DFT results

BaSr5Mg2Ag4 (I4/mmm)
functional: SevenNet-l3i5 (machine-learned potential)
E_form: -0.2 eV per atom

NbInO2 (R-3m)
functional: HSE06
E_form: -1.7 eV per atom

Ba2Cu2HfS5 (C2/m)
functional: WC
remark: doubtful: it includes the strain energy of another functional's geometry
E_form: -1.6 eV per atom

ZnSnPAs (R3m)
functional: PET-OMAD-S (machine-learned potential)
E_form: -0.1 eV per atom

Co3GeAl2 (P4/mmm)
functional: GGA-PBEsol
E_form: -0.5 eV per atom

Li2BaAsP (I4mm)
functional: revTPSS
remark: doubtful: it includes the strain energy of another functional's geometry
E_form: -0.9 eV per atom

TaRhCoCu (F-43m)
functional: OFR2
E_form: -0.2 eV per atom

ZrRu4Zn2Ge (P4/mmm)
functional: rSCAN
E_form: -0.3 eV per atom

Ti6Al3C2N (Cm)
functional: r²SCAN
E_form: -1.0 eV per atom

Hg2OTe (I-42d)
functional: LDA
E_form: -0.2 eV per atom

Ag2HgZrTe4 (I-42m)
functional: r²SCAN
E_form: -0.4 eV per atom

ZrTiS4 (Imma)
functional: LDA
E_form: -1.5 eV per atom